PtIn7GeO8 (F-43m) by r2SCAN → colour CIELAB (L*) 59, colour CIELAB (a*) 8, colour CIELAB (b*) 0.00, colour CIELAB (C*) 8
GaYSi (I41md, #109) by r2SCAN → colour CIELAB (L*) 78, colour CIELAB (a*) 0.00, colour CIELAB (b*) 8, colour CIELAB (C*) 8
Sn2InAuBa (Imm2, #44) by r2SCAN → colour CIELAB (L*) 80, colour CIELAB (a*) 0.00, colour CIELAB (b*) -2, colour CIELAB (C*) 2
SrPdAg4 (P-6m2) by r2SCAN → colour CIELAB (L*) 82, colour CIELAB (a*) 7, colour CIELAB (b*) 16, colour CIELAB (C*) 18
Cu2Pd3Rh (P4/mmm, #123) by r2SCAN → colour CIELAB (L*) 86, colour CIELAB (a*) 0.00, colour CIELAB (b*) 4, colour CIELAB (C*) 4
AuPdW (P4/nmm, #129) by r2SCAN → colour CIELAB (L*) 82, colour CIELAB (a*) 3, colour CIELAB (b*) 4, colour CIELAB (C*) 5
Zn2RuLa4 (C2/m, #12) by r2SCAN → colour CIELAB (L*) 80, colour CIELAB (a*) 1, colour CIELAB (b*) 1, colour CIELAB (C*) 1
InTi4C2Sb (P-6m2, #187) by r2SCAN → colour CIELAB (L*) 76, colour CIELAB (a*) 2, colour CIELAB (b*) 10, colour CIELAB (C*) 10
Au4Pt2Pd3 (C2/m, #12) by r2SCAN → colour CIELAB (L*) 83, colour CIELAB (a*) 1, colour CIELAB (b*) 4, colour CIELAB (C*) 4
Ba3Pd3Sn (Cmcm) by r2SCAN → colour CIELAB (L*) 72, colour CIELAB (a*) -3, colour CIELAB (b*) 2, colour CIELAB (C*) 3
Mo2Nb3 (I4/mmm, #139) by r2SCAN → colour CIELAB (L*) 82, colour CIELAB (a*) 1, colour CIELAB (b*) 0.00, colour CIELAB (C*) 1
PdMg4Sr (Pmma, #51) by r2SCAN → colour CIELAB (L*) 87, colour CIELAB (a*) -2, colour CIELAB (b*) -2, colour CIELAB (C*) 3
Al2Ir2Ca (P4/mbm, #127) by r2SCAN → colour CIELAB (L*) 72, colour CIELAB (a*) 4, colour CIELAB (b*) 5, colour CIELAB (C*) 6
Be2Cu (Fd-3m, #227) by r2SCAN → colour CIELAB (L*) 73, colour CIELAB (a*) 7, colour CIELAB (b*) 1, colour CIELAB (C*) 7
Sn2AgCa2 (C2/m, #12) by r2SCAN → colour CIELAB (L*) 77, colour CIELAB (a*) 1, colour CIELAB (b*) 1, colour CIELAB (C*) 2
PtHf6Sb2 (P-62m, #189) by r2SCAN → colour CIELAB (L*) 78, colour CIELAB (a*) 1, colour CIELAB (b*) 3, colour CIELAB (C*) 4
La2RhIn8 (P4/mmm) by r2SCAN → colour CIELAB (L*) 85, colour CIELAB (a*) -2, colour CIELAB (b*) 5, colour CIELAB (C*) 6
Zn3Pd2Sc2 (C2/m, #12) by r2SCAN → colour CIELAB (L*) 79, colour CIELAB (a*) 0.00, colour CIELAB (b*) 9, colour CIELAB (C*) 9
Ir3TiLa2P4 (P-4m2, #115) by r2SCAN → colour CIELAB (L*) 72, colour CIELAB (a*) -2, colour CIELAB (b*) 1, colour CIELAB (C*) 2
GaZn3Mg (P21/m, #11) by r2SCAN → colour CIELAB (L*) 90, colour CIELAB (a*) 0.00, colour CIELAB (b*) -2, colour CIELAB (C*) 2
Cu3NiY (Cmcm, #63) by r2SCAN → colour CIELAB (L*) 79, colour CIELAB (a*) 1, colour CIELAB (b*) 3, colour CIELAB (C*) 3
AlCu2Mg6 (Immm, #71) by r2SCAN → colour CIELAB (L*) 94, colour CIELAB (a*) -1, colour CIELAB (b*) 1, colour CIELAB (C*) 1
ZrIr2 (Fd-3m) by r2SCAN → colour CIELAB (L*) 87, colour CIELAB (a*) -4, colour CIELAB (b*) 1, colour CIELAB (C*) 4
BiGa3In (C2/m, #12) by r2SCAN → colour CIELAB (L*) 93, colour CIELAB (a*) 0.00, colour CIELAB (b*) 0.00, colour CIELAB (C*) 0.00